DFT results

Calculations on Ca4Sb2S (space group I-42d) with r²SCAN+rVV10 yield an electron effective mass m* of 0.97 m_e. With DFT-r2SCAN, we obtain for C2EuKO6 (space group C2/c) an electron effective mass m* of 13.00 m_e. Calculations on zinc iron oxide (Zn2Fe7O12) (space group I41/amd) with r²SCAN+U yield an electron effective mass m* of 1.50 m_e. With DFT-r2SCAN, we obtain for potassium tantalum vanadium oxide (KTaV2O8) (space group Pnma) an electron effective mass m* of 3.30 m_e. Calculations on rubidium gold selenide (Rb3AuSe2) (space group R-3c) with r²SCAN+rVV10 yield an electron effective mass m* of 0.42 m_e. Calculations on Br6H8P2V (space group I4/m) with r²SCAN+rVV10 yield an electron effective mass m* of 3.40 m_e. With r²SCAN+rVV10, we obtain for copper hydroxyfluoride (space group P21/c) an electron effective mass m* of 5.50 m_e. With DFT-r2SCAN, we obtain for cerium thorium oxide (Ce3ThO8) (space group Pm-3m) an electron effective mass m* of 20.00 m_e. With DFT-r2SCAN, we obtain for CaBi2(O2)(PO4)2 (space group Fdd2) an electron effective mass m* of 1.00 m_e. In the lab, Cu2O (Pn-3m) shows an electron mass of 0.96 m_e. With DFT-r2SCAN, we obtain for cuprous oxide (space group I41/amd) an electron effective mass m* of 0.74 m_e. With r²SCAN+U, we obtain for Co(PO4)(OH) (space group P-1) an electron effective mass m* of 8.60 m_e. With r²SCAN+U, we obtain for rubidium calcium manganese fluoride (Rb4CaMn3F12) (space group Im-3m) an electron effective mass m* of 0.50 m_e. Calculations on Ba2GdUO6 (space group C2/m) with r²SCAN+U yield an electron effective mass m* of 2.00 m_e. Calculations on C10H8Br2Cl2CuN2 (space group P21/c) with r²SCAN+rVV10 yield an electron effective mass m* of 11.00 m_e. Calculations on AtLa2NO (space group C2/m) with r²SCAN+rVV10 yield an electron effective mass m* of 0.49 m_e. With r²SCAN+rVV10, we obtain for CH8CuN2O5P2 (space group C2/c) an electron effective mass m* of 22.00 m_e.